rVV10 gives a neutral vacancy on the Ta sublattice (site 4 of 4) in Ta4WTe10 (#8) (cell size N_atoms = 45) a density of electronic states g(E) within roughly 0.4 eV on either side of the Fermi level of 0.659 states/eV per atom.
r2SCAN meta-GGA gives a neutral U vacancy in USbTe (P4/nmm) (24-atom cell, from the pure elements) (remark: doubtful: it includes the strain energy of another functional's geometry) a ΔE_f of 3.3 eV.
MACE-MPA-0 (machine-learned potential) predicts that a neutral vacancy on the O sublattice (site 1 of 3) in Hf3ZrO8 (#12) (36 atoms per supercell, pure elements as reference) has a ΔE_f of 5.7 eV.
DFT (PBEsol) predicts that a substitutional In impurity at the Zn site (site 2 of 2) in BeZnTe2 (#8) (site fraction 1/8) (remark: doubtful: it relaxed to a cell whose proportions differ from the given one's by over 8%) has a net spin magnetization integrated over the cell of 0.239 μ_B and a highest spin magnetic moment among all atomic sites of 0.050 μ_B.
DFT-LDA gives a neutral Cu vacancy in CaCuBN (P4/nmm) (32-atom cell) a density of electronic states g(E) within roughly 0.4 eV on either side of the Fermi level of 0.277 states/eV per atom.
PBEsol+SOC predicts that the (11-20) surface plane of La2CoAlO6 (#148) (5.4 Å thick layer) (remark: doubtful: it includes the strain energy of another functional's geometry) has a surface energy per unit area of 1.3 J/m2.
rev-vdW-DF2 gives a substitutional Cd impurity at the Sn site (7-fold site) in Pt3Sn2 (#63) (site fraction 1/12) (remark: doubtful: it includes the strain energy of another functional's geometry) a substitution energy E_sub of 0.9 eV.
DFT (PBEsol) predicts that the (010) surface plane of CsRbO2Cl (#8) (4.9 Å thick layer) has a workfunction of 4.0 eV.
HSE06 hybrid DFT gives MgZn3S2Te2 (#6) a directionally averaged hole effective mass (harmonic mean) of 0.381 m_e.
r2SCAN+SOC predicts that the (001) surface plane of La2IrRhB2N2 (#115) (15.0 Å thick layer) has a calculated band gap E_g of 0.0 eV.
DFT (PBEsol) predicts that a substitutional Te impurity at the Cl site in a sheet of CaZnAsCl (site fraction 1/8) (remark: doubtful) has a workfunction of 5.0 eV.
HISS gives a substitutional Al impurity at the Ni site (site 2 of 5) in Mn2CoPtNi8 (#10) (6.25% Al-doped) (remark: doubtful: the cell isn't fully relaxed) a density of electronic states g(E) within roughly 0.4 eV on either side of the Fermi level of 0.230 states/eV per atom, a near-E_F spin polarization of -12.36 %, a net spin magnetization integrated over the cell of 35.44 μ_B and a highest spin magnetic moment among all atomic sites of 4.287 μ_B.
MS0 predicts that Ti3Nb3C2 (Pmm2) (remark: doubtful: it includes the strain energy of another functional's geometry) has an E_f of -0.4 eV/atom.
r2SCAN meta-GGA predicts that the (001) surface plane of BaPdGe (#198) (6.7 Å thick layer) has a workfunction of 3.1 eV.
r2SCAN meta-GGA predicts that the (110) surface plane of Zr5RuCo4 (#123) (6.7 Å thick layer) has a density of electronic states g(E) within roughly 0.2 eV on either side of the Fermi level of 0.698 states/eV per atom, a near-E_F spin polarization of -15.34 % and a highest spin magnetic moment among all atomic sites of 1.500 μ_B.
HISS gives the (010) surface plane of Pb4O2SBr2 (#12) (8.1 Å thick layer) an ionisation energy of 5.9 eV.
DFT (PBEsol) gives Mg3RuPd2InGe2 (#38) a density of electronic states g(E) within roughly 0.4 eV on either side of the Fermi level of 0.407 states/eV per atom, a G_H of 40.47 GPa, a Young's modulus (Voigt–Reuss–Hill average) of 107.7 GPa, an ω_max(Γ) of the simulation cell of 292.4 cm^-1, an energy relative to the composition-weighted average of Mg3RuPd2Ge3 and Mg3RuPd2In3 in their P-62m forms of -4.523 meV per atom and a Hill-averaged Poisson ratio of 0.331.
DFT (PBEsol) predicts that a neutral vacancy on the Ga sublattice (5-fold site) in BaIrPtGa2 (#129) (30 atoms per supercell, pure elements as reference) has a ΔE_f of 2.8 eV.
DFT (PBEsol) predicts that the (0001) surface plane of Ba6Sr8Ca (#148) (8.5 Å thick layer) has a calculated band gap E_g of 0.0 eV.
PET-OMAD-S (machine-learned potential) gives HfZrPt2GaBi (#82) a volume of 21 A^3/atom.
DFT-LDA gives a substitutional Sn impurity at the Ga site (14-fold site) in ScRuGa3 (#221) (site fraction 1/18) a density of electronic states g(E) within roughly 0.4 eV on either side of the Fermi level of 0.367 states/eV per atom.
r2SCAN meta-GGA predicts that Fe14CoNi (Cmmm) has a cell parameter a of 5.701 Å, a b lattice parameter of 8.096 Å and a c of 8.064 Å.
MACE-MPA-0 (machine-learned potential) predicts that Cd2AlIn3O8 (#166) has a speed of sound (shear waves, polycrystal) of 2.785 km s⁻¹ and a Debye temperature from elastic constants of 390.8 K.
r2SCAN meta-GGA predicts that a neutral Cu vacancy in Co4NiCu (P-6) (36-atom cell) (remark: doubtful) has a net spin magnetization integrated over the cell of 49.09 μ_B.